Relaxed structures from a DFT study of N on Ge's site at the perfect screw dislocation in Ge (Fd-3m)

They can include metastable forms and reference structures, such as a clean host or a free molecule. Learned potentials proposed many of the starting structures, and made any amorphous part.

The defect in the dipole's cell (Ge575N, charge +1), relaxed in r2SCAN:
576
Lattice="21.2816 -19.7002 2.0054 20.7081 19.7002 -2.014 0 0 16.0607" pbc="T T T"
Ge 30.2 10.251 -1.002
Ge 27.855 9.483 -0.771
Ge 13.865 6.901 -0.659
Ge 13.856 9.361 -0.72
Ge 25.524 6.197 -0.56
Ge 16.178 10.207 -0.578
Ge 23.176 10.288 -0.564
Ge 25.487 13.594 -0.607
Ge 18.553 6.136 -0.488
Ge 20.868 6.982 -0.477
Ge 20.856 9.443 -0.52
Ge 16.182 12.669 -0.546
Ge 23.165 12.75 -0.513
Ge 18.498 13.51 -0.469
Ge 18.589 3.676 -0.343
Ge 18.474 15.971 -0.333
Ge 20.78 16.828 -0.311
Ge 20.716 19.286 -0.053
Ge 14.194 -0.483 0.046
Ge 16.459 0.351 -0.038
Ge 40.81 0.407 0.003
Ge 5.835 0.472 0.085
Ge 30.068 0.551 0.289
Ge 25.752 -3.662 0.411
Ge 14.125 -2.948 0.371
Ge 5.711 2.919 0.374
Ge 36.073 3.623 0.399
Ge 33.759 2.757 0.524
Ge 28.07 -2.815 0.558
Ge 8.045 3.67 0.631
Ge 11.838 -6.301 0.746
Ge 11.843 -3.881 0.667
Ge 8.044 6.149 0.733
Ge 30.458 -6.971 0.872
Ge 31.355 6.971 0.879
Ge 10.334 9.418 1.023
Ge 31.385 9.432 0.963
Ge 9.481 -6.988 1.084
Ge 10.357 6.95 1.093
Ge 32.773 -6.168 1.23
Ge 28.999 6.281 1.216
Ge 12.679 10.192 1.245
Ge 32.773 -3.688 1.333
Ge 28.989 3.861 1.295
Ge 26.683 10.292 1.285
Ge 26.676 12.761 1.347
Ge 7.064 -2.775 1.439
Ge 12.755 2.793 1.402
Ge 15.052 6.1 1.395
Ge 17.357 9.401 1.443
Ge 24.353 9.473 1.424
Ge 15.075 3.634 1.545
Ge 22.042 6.168 1.538
Ge 17.37 6.941 1.493
Ge 24.358 7.013 1.458
Ge 19.676 10.245 1.486
Ge 19.666 12.704 1.531
Ge 15.008 13.485 1.45
Ge 21.98 13.549 1.52
Ge 4.748 -3.636 1.561
Ge 35.106 -2.938 1.589
Ge 26.709 2.922 1.59
Ge 10.756 -0.571 1.672
Ge 19.762 2.855 1.701
Ge 22.068 3.707 1.678
Ge 21.948 16.008 1.664
Ge 34.983 -0.488 1.878
Ge 26.634 0.458 1.914
Ge 17.551 -0.475 2.04
Ge 24.376 -0.397 1.995
Ge 12.974 0.363 1.961
Ge 19.845 0.4 1.981
Ge 37.302 0.376 1.985
Ge 2.281 0.465 1.998
Ge 6.974 -0.34 2.115
Ge 20.038 -16.838 2.274
Ge 22.343 -15.982 2.294
Ge 22.239 -3.7 2.303
Ge 17.61 -2.941 2.29
Ge 24.542 -2.843 2.347
Ge 22.324 -13.527 2.427
Ge 19.962 -7.012 2.444
Ge 22.271 -6.157 2.449
Ge 15.296 -3.762 2.386
Ge 37.255 2.824 2.355
Ge 4.541 3.739 2.389
Ge 17.659 -12.769 2.478
Ge 24.637 -12.687 2.507
Ge 17.661 -10.309 2.533
Ge 24.633 -10.228 2.536
Ge 19.97 -9.464 2.527
Ge 15.313 -6.219 2.526
Ge 15.338 -13.609 2.569
Ge 26.951 -6.922 2.62
Ge 10.628 -2.897 2.612
Ge 26.943 -9.38 2.687
Ge 12.999 -7.049 2.746
Ge 29.309 -3.653 2.695
Ge 32.55 3.641 2.662
Ge 13.025 -9.498 2.752
Ge 29.289 -6.127 2.816
Ge 9.202 3.005 2.762
Ge 32.547 6.111 2.805
Ge 30.099 0.595 2.931
Ge 9.105 0.595 3.047
Ge 30.182 10.266 3.019
Ge 33.974 -7.053 3.238
Ge 8.302 -6.131 3.162
Ge 30.197 3.005 3.216
Ge 11.549 6.111 3.171
Ge 8.317 -3.656 3.282
Ge 11.554 3.639 3.313
Ge 27.845 7.02 3.287
Ge 13.858 9.395 3.301
Ge 27.848 9.481 3.275
Ge 31.62 -2.892 3.363
Ge 13.873 6.927 3.362
Ge 16.185 10.215 3.435
Ge 23.173 10.28 3.447
Ge 25.483 13.583 3.395
Ge 18.547 6.13 3.525
Ge 25.523 6.201 3.464
Ge 20.863 6.977 3.534
Ge 20.854 9.437 3.491
Ge 16.178 12.674 3.468
Ge 23.164 12.741 3.498
Ge 18.493 13.519 3.547
Ge 36.279 -3.754 3.595
Ge 3.542 -2.83 3.629
Ge 16.267 2.812 3.614
Ge 25.541 3.743 3.592
Ge 38.587 -2.906 3.698
Ge 23.236 2.892 3.709
Ge 18.577 3.669 3.668
Ge 18.468 15.98 3.686
Ge 20.774 16.831 3.708
Ge 38.535 -0.444 3.939
Ge 27.969 -0.343 3.866
Ge 3.377 -0.384 3.982
Ge 21.005 -0.424 4.021
Ge 16.312 0.364 3.983
Ge 23.288 0.436 3.991
Ge 33.965 0.372 4.013
Ge 40.837 0.412 3.992
Ge 20.693 19.287 3.988
Ge 13.992 -0.494 4.097
Ge 5.638 0.46 4.066
Ge 23.506 -16.77 4.295
Ge 18.86 -16.025 4.317
Ge 18.784 -3.776 4.325
Ge 21.071 -2.88 4.278
Ge 31.75 -0.569 4.305
Ge 21.154 -12.724 4.444
Ge 25.74 -3.642 4.421
Ge 14.115 -2.943 4.387
Ge 5.713 2.923 4.391
Ge 36.065 3.643 4.428
Ge 18.835 -13.566 4.465
Ge 25.809 -13.508 4.514
Ge 23.462 -9.419 4.525
Ge 16.487 -7.037 4.528
Ge 23.45 -6.957 4.484
Ge 18.816 -6.256 4.475
Ge 28.057 -2.779 4.541
Ge 14.169 -12.787 4.625
Ge 21.162 -10.278 4.577
Ge 16.553 -9.489 4.585
Ge 25.767 -6.109 4.579
Ge 11.781 -3.69 4.643
Ge 33.746 2.798 4.576
Ge 28.125 -12.689 4.698
Ge 14.213 -10.334 4.72
Ge 28.076 -10.234 4.733
Ge 11.785 -6.169 4.749
Ge 7.993 3.857 4.685
Ge 8 6.276 4.763
Ge 30.456 -6.987 4.896
Ge 31.356 6.95 4.882
Ge 30.422 -9.448 4.983
Ge 10.352 9.427 5.031
Ge 31.361 9.416 4.963
Ge 9.469 -6.968 5.111
Ge 10.354 6.965 5.1
Ge 32.816 -6.296 5.232
Ge 29.041 6.15 5.245
Ge 32.83 -3.873 5.309
Ge 29.043 3.67 5.348
Ge 12.686 10.21 5.285
Ge 26.662 10.319 5.301
Ge 7.075 -2.816 5.419
Ge 15.051 6.087 5.41
Ge 24.345 9.474 5.442
Ge 26.657 12.775 5.367
Ge 12.766 2.757 5.451
Ge 17.37 6.936 5.509
Ge 24.348 7.014 5.475
Ge 17.36 9.399 5.457
Ge 19.681 10.244 5.499
Ge 19.672 12.706 5.541
Ge 15.012 13.488 5.472
Ge 21.989 13.554 5.531
Ge 4.754 -3.655 5.562
Ge 35.113 -2.928 5.605
Ge 26.709 2.919 5.606
Ge 15.083 3.618 5.567
Ge 22.034 6.173 5.552
Ge 9.073 0.549 5.688
Ge 19.754 2.859 5.712
Ge 22.06 3.714 5.689
Ge 21.959 16.016 5.674
Ge 35.194 -0.457 5.927
Ge 26.831 0.469 5.896
Ge 17.539 -0.462 5.995
Ge 6.857 -0.388 5.979
Ge 24.512 -0.392 6.004
Ge 2.282 0.449 6.049
Ge 19.82 0.403 5.968
Ge 37.457 0.406 6.009
Ge 12.856 0.322 6.126
Ge 20.049 -16.828 6.287
Ge 22.33 -15.932 6.341
Ge 22.245 -3.684 6.321
Ge 17.589 -2.918 6.278
Ge 15.284 -3.764 6.401
Ge 24.556 -2.841 6.373
Ge 37.304 2.865 6.36
Ge 4.542 3.743 6.4
Ge 22.307 -13.435 6.482
Ge 17.646 -12.764 6.494
Ge 24.646 -12.697 6.518
Ge 20.002 -7.071 6.528
Ge 15.302 -6.221 6.532
Ge 22.274 -6.143 6.465
Ge 15.329 -13.601 6.598
Ge 17.717 -10.318 6.616
Ge 24.534 -10.252 6.582
Ge 26.935 -6.956 6.628
Ge 9.203 2.872 6.63
Ge 12.986 -9.497 6.721
Ge 26.891 -9.416 6.734
Ge 12.981 -7.038 6.707
Ge 29.264 -3.665 6.678
Ge 32.502 3.633 6.711
Ge 20.119 -9.574 6.768
Ge 29.264 -6.137 6.826
Ge 10.628 -3.022 6.776
Ge 32.518 6.109 6.831
Ge 31.719 -0.617 6.946
Ge 30.179 10.252 7.03
Ge 10.727 -0.613 7.061
Ge 8.279 -6.125 7.189
Ge 31.617 -3.027 7.231
Ge 11.529 6.107 7.178
Ge 33.972 -7.032 7.303
Ge 8.277 -3.656 7.331
Ge 11.514 3.633 7.298
Ge 27.835 7.032 7.252
Ge 13.868 9.361 7.308
Ge 27.841 9.483 7.259
Ge 30.19 2.867 7.379
Ge 13.868 6.901 7.37
Ge 16.186 10.208 7.449
Ge 25.486 13.598 7.423
Ge 18.555 6.139 7.543
Ge 25.522 6.197 7.47
Ge 20.857 9.445 7.51
Ge 23.176 10.29 7.465
Ge 16.185 12.67 7.482
Ge 23.166 12.752 7.517
Ge 36.277 -3.754 7.606
Ge 3.562 -2.83 7.634
Ge 16.285 2.821 7.642
Ge 25.536 3.739 7.61
Ge 20.869 6.985 7.553
Ge 18.501 13.513 7.559
Ge 38.581 -2.902 7.721
Ge 23.229 2.894 7.714
Ge 18.588 3.68 7.688
Ge 18.476 15.974 7.695
Ge 20.781 16.832 7.716
Ge 33.849 0.324 7.878
Ge 3.516 -0.377 8.002
Ge 20.982 -0.418 8.008
Ge 27.839 -0.407 8.031
Ge 38.531 -0.446 8.004
Ge 16.451 0.373 7.993
Ge 23.283 0.437 7.955
Ge 40.812 0.417 8.03
Ge 20.716 19.291 7.972
Ge 14.192 -0.476 8.078
Ge 5.838 0.475 8.113
Ge 23.512 -16.787 8.299
Ge 18.916 -15.959 8.328
Ge 18.758 -3.721 8.307
Ge 21.063 -2.871 8.288
Ge 30.059 0.536 8.32
Ge 18.781 -6.18 8.449
Ge 25.719 -3.703 8.44
Ge 14.116 -2.94 8.402
Ge 5.716 2.923 8.403
Ge 36.077 3.627 8.428
Ge 18.873 -13.466 8.476
Ge 25.807 -13.5 8.545
Ge 21.151 -12.386 8.476
N 21.14 -10.264 8.506
Ge 23.15 -9.533 8.534
Ge 16.469 -7.033 8.534
Ge 23.371 -7.027 8.495
Ge 14.143 -12.779 8.646
Ge 16.465 -9.493 8.572
Ge 25.728 -6.188 8.592
Ge 28.047 -2.846 8.587
Ge 33.76 2.758 8.552
Ge 14.14 -10.312 8.712
Ge 11.837 -3.876 8.698
Ge 8.049 3.67 8.659
Ge 28.12 -12.668 8.762
Ge 28.109 -10.216 8.758
Ge 11.827 -6.296 8.778
Ge 8.045 6.149 8.762
Ge 30.457 -6.973 8.902
Ge 31.35 6.97 8.91
Ge 30.45 -9.438 8.987
Ge 10.351 9.419 9.043
Ge 31.363 9.431 8.988
Ge 9.474 -6.987 9.115
Ge 10.36 6.951 9.121
Ge 28.997 6.278 9.246
Ge 32.773 -6.17 9.261
Ge 28.987 3.858 9.324
Ge 12.691 10.191 9.269
Ge 26.68 10.295 9.319
Ge 32.772 -3.69 9.364
Ge 12.755 2.797 9.435
Ge 15.053 6.105 9.428
Ge 26.674 12.765 9.379
Ge 7.064 -2.772 9.468
Ge 17.372 6.943 9.523
Ge 24.358 7.015 9.489
Ge 17.361 9.403 9.474
Ge 24.352 9.475 9.456
Ge 19.679 10.247 9.517
Ge 15.01 13.484 9.478
Ge 21.982 13.553 9.549
Ge 4.747 -3.632 9.59
Ge 35.105 -2.938 9.62
Ge 26.708 2.92 9.619
Ge 15.075 3.641 9.579
Ge 22.042 6.17 9.569
Ge 19.668 12.707 9.561
Ge 10.756 -0.568 9.703
Ge 19.762 2.858 9.732
Ge 22.068 3.709 9.708
Ge 21.948 16.012 9.693
Ge 34.984 -0.489 9.909
Ge 26.633 0.456 9.945
Ge 24.376 -0.398 10.023
Ge 12.974 0.368 9.993
Ge 19.844 0.404 10.012
Ge 37.302 0.377 10.016
Ge 2.28 0.478 9.999
Ge 17.545 -0.459 10.063
Ge 6.974 -0.338 10.143
Ge 20.129 -9.559 10.249
Ge 20.038 -16.822 10.304
Ge 22.32 -15.917 10.284
Ge 22.239 -3.689 10.331
Ge 17.599 -2.918 10.304
Ge 22.304 -13.422 10.44
Ge 19.998 -7.057 10.398
Ge 15.29 -3.757 10.411
Ge 24.543 -2.844 10.378
Ge 37.255 2.825 10.386
Ge 4.543 3.745 10.415
Ge 17.651 -12.768 10.507
Ge 24.641 -12.687 10.548
Ge 17.73 -10.32 10.487
Ge 24.535 -10.241 10.541
Ge 22.273 -6.144 10.479
Ge 15.331 -13.609 10.599
Ge 26.94 -6.931 10.646
Ge 15.304 -6.214 10.55
Ge 10.626 -2.893 10.644
Ge 26.885 -9.382 10.682
Ge 29.301 -3.661 10.723
Ge 32.55 3.639 10.69
Ge 12.991 -9.497 10.771
Ge 12.991 -7.047 10.771
Ge 29.283 -6.134 10.843
Ge 9.201 3.007 10.793
Ge 32.547 6.109 10.834
Ge 30.096 0.592 10.96
Ge 9.104 0.597 11.077
Ge 30.181 10.267 11.051
Ge 8.3 -6.128 11.194
Ge 30.197 3.002 11.244
Ge 11.549 6.114 11.2
Ge 33.978 -7.055 11.267
Ge 8.315 -3.653 11.313
Ge 11.554 3.642 11.344
Ge 27.846 7.021 11.318
Ge 13.861 9.397 11.331
Ge 27.849 9.482 11.306
Ge 31.615 -2.896 11.39
Ge 13.873 6.93 11.394
Ge 25.481 13.591 11.425
Ge 25.523 6.201 11.493
Ge 20.854 9.439 11.524
Ge 16.187 10.215 11.465
Ge 23.174 10.282 11.48
Ge 16.178 12.674 11.499
Ge 23.164 12.744 11.529
Ge 36.28 -3.758 11.623
Ge 16.267 2.814 11.647
Ge 25.542 3.743 11.621
Ge 18.547 6.132 11.556
Ge 20.863 6.978 11.565
Ge 18.494 13.518 11.577
Ge 38.587 -2.91 11.726
Ge 3.539 -2.817 11.653
Ge 23.237 2.891 11.738
Ge 18.577 3.671 11.7
Ge 18.468 15.978 11.716
Ge 20.773 16.83 11.739
Ge 27.968 -0.344 11.897
Ge 38.534 -0.452 11.967
Ge 3.372 -0.365 12.001
Ge 16.314 0.365 12.016
Ge 23.289 0.436 12.02
Ge 33.964 0.368 12.044
Ge 40.834 0.406 12.02
Ge 20.692 19.285 12.018
Ge 13.993 -0.492 12.128
Ge 21.006 -0.424 12.05
Ge 5.638 0.463 12.093
Ge 23.505 -16.753 12.281
Ge 18.859 -16.023 12.35
Ge 18.784 -3.778 12.304
Ge 21.073 -2.881 12.308
Ge 31.747 -0.571 12.333
Ge 21.163 -10.272 12.441
Ge 18.814 -6.259 12.436
Ge 14.116 -2.941 12.416
Ge 5.711 2.925 12.419
Ge 18.833 -13.565 12.492
Ge 21.151 -12.721 12.493
Ge 16.549 -9.493 12.546
Ge 16.487 -7.04 12.536
Ge 23.452 -6.958 12.511
Ge 25.742 -3.642 12.453
Ge 36.065 3.642 12.46
Ge 25.813 -13.502 12.557
Ge 23.463 -9.421 12.574
Ge 25.77 -6.11 12.61
Ge 28.058 -2.779 12.572
Ge 33.746 2.797 12.604
Ge 14.169 -12.79 12.655
Ge 28.129 -12.684 12.724
Ge 14.21 -10.337 12.699
Ge 28.09 -10.229 12.721
Ge 11.782 -3.689 12.673
Ge 7.99 3.862 12.713
Ge 11.785 -6.168 12.779
Ge 8.002 6.282 12.793
Ge 30.458 -6.988 12.921
Ge 31.361 6.949 12.912
Ge 30.431 -9.447 12.985
Ge 31.379 9.415 12.985
Ge 9.469 -6.966 13.141
Ge 10.355 6.969 13.129
Ge 10.349 9.43 13.052
Ge 32.816 -6.3 13.258
Ge 32.827 -3.879 13.336
Ge 29.044 6.151 13.274
Ge 12.682 10.21 13.311
Ge 26.667 10.321 13.333
Ge 29.046 3.671 13.378
Ge 15.05 6.087 13.442
Ge 26.659 12.778 13.397
Ge 7.075 -2.813 13.45
Ge 12.764 2.759 13.482
Ge 17.369 6.936 13.54
Ge 24.349 7.014 13.505
Ge 17.356 9.4 13.491
Ge 24.349 9.474 13.474
Ge 19.678 10.244 13.532
Ge 15.011 13.484 13.503
Ge 4.75 -3.644 13.591
Ge 35.107 -2.941 13.632
Ge 26.712 2.921 13.635
Ge 15.083 3.617 13.6
Ge 22.034 6.172 13.583
Ge 19.67 12.706 13.573
Ge 21.988 13.553 13.563
Ge 9.071 0.551 13.719
Ge 19.755 2.856 13.742
Ge 22.061 3.712 13.719
Ge 21.958 16.015 13.706
Ge 26.834 0.473 13.925
Ge 17.547 -0.483 14.019
Ge 35.183 -0.478 13.957
Ge 6.854 -0.386 14.009
Ge 24.515 -0.389 14.033
Ge 19.821 0.399 13.999
Ge 37.441 0.374 14.038
Ge 2.284 0.443 14.083
Ge 12.856 0.323 14.157
Ge 20.044 -16.841 14.315
Ge 22.348 -15.986 14.336
Ge 17.602 -2.949 14.296
Ge 15.29 -3.771 14.425
Ge 22.25 -3.69 14.352
Ge 24.561 -2.835 14.405
Ge 37.276 2.818 14.391
Ge 4.541 3.739 14.43
Ge 22.33 -13.531 14.485
Ge 17.659 -12.758 14.525
Ge 19.972 -9.456 14.491
Ge 19.969 -7.004 14.483
Ge 22.281 -6.15 14.495
Ge 15.341 -13.598 14.627
Ge 24.644 -12.692 14.559
Ge 17.662 -10.299 14.57
Ge 24.635 -10.236 14.594
Ge 15.311 -6.229 14.554
Ge 13.011 -9.502 14.736
Ge 26.955 -9.416 14.725
Ge 12.988 -7.043 14.73
Ge 26.948 -6.951 14.658
Ge 29.268 -3.661 14.709
Ge 9.199 2.875 14.66
Ge 32.508 3.638 14.741
Ge 10.631 -3.022 14.808
Ge 29.27 -6.131 14.853
Ge 32.527 6.112 14.86
Ge 31.718 -0.615 14.975
Ge 10.727 -0.612 15.091
Ge 8.283 -6.125 15.22
Ge 11.526 6.109 15.208
Ge 33.97 -7.032 15.333
Ge 31.621 -3.025 15.259
Ge 11.511 3.634 15.328
Ge 27.838 7.032 15.281
Ge 8.278 -3.655 15.362
Ge 30.198 2.876 15.409
Ge 36.275 -3.758 15.636
Ge 25.538 3.739 15.64
Ge 3.561 -2.829 15.67
Ge 16.289 2.807 15.67
Ge 23.23 2.893 15.744
Ge 38.58 -2.91 15.752
Ge 33.848 0.322 15.908
Ge 38.529 -0.456 16.035
Ge 3.512 -0.377 16.042
Ge 20.984 -0.424 16.039
Ge 23.284 0.435 15.986
Ge 27.852 -0.387 16.06
Ge 23.514 -16.802 16.329
Ge 18.764 -3.739 16.343
Ge 21.066 -2.879 16.319
Ge 18.87 -16.022 16.359
Ge 18.841 -13.566 16.504
Ge 21.152 -12.719 16.495
Ge 21.148 -10.265 16.537
Ge 23.453 -6.961 16.528
Ge 18.786 -6.199 16.483
Ge 25.813 -13.504 16.576
Ge 16.487 -9.49 16.6
Ge 23.459 -9.419 16.578
Ge 16.472 -7.034 16.564
Ge 25.771 -6.123 16.623
Ge 14.152 -12.777 16.676
Ge 14.16 -10.309 16.738
Ge 28.124 -12.665 16.793
Ge 28.123 -10.213 16.788
Ge 30.457 -9.438 17.014
